## intermetallic LaNiZn2 [Cmcm, no. 63]
PBE results
net spin moment: 0.00 μB per atom

## PbCuO2 (lead copper oxide) [Imma, no. 74]
a study of an altermagnet's splitting in HSE06 (with r2SCAN's k-mesh correction) results
average altermagnetic spin splitting (HSE06): 0.044 eV

## LaCu2Ag3H2 (lanthanum copper silver hydride) [Cmmm, no. 65]
r2SCAN results
formation enthalpy: -0.10 eV per atom

## intermetallic Cs6Pd2Pt [P-6, no. 174]
PBE results
calculated minimum direct band gap: 0.97 eV

## Cs2Hf2O5 (cesium hafnium oxide) [Fddd, no. 70]
PBE results
mass density: 5.98 g cm⁻³
energy above the convex hull of competing phases: 116 meV per atom
atomisation energy per atom: 5.99 eV per atom

## Ba2CdReO6 [Fm-3m]
r2SCAN results
mass density: 7.66 g cm⁻³
energy above the convex hull of competing phases: -20 meV per atom

## NaTh2O3F3 [P3]
r2SCAN results
formation enthalpy: -3.88 eV per atom

## SrCa3Mg2P4 [P21]
r2SCAN results
V/N: 24.1 A^3/atom